DFT results

## BiInSe3 [Cmc21]
HSE06+SOC results
intrinsic charge-carrier density (n_i, 600 K): 4.3e+14 cm^-3
intrinsic charge-carrier density (n_i, 900 K): 5e+16 cm^-3

## Hg₄Se₃S [Pmn2₁]
HSE06+SOC results
intrinsic charge-carrier density (n_i, 300 K): 6.9e+17 cm^-3
intrinsic charge-carrier density (n_i, 600 K): 2.8e+18 cm^-3
intrinsic charge-carrier density (n_i, 900 K): 6.8e+18 cm^-3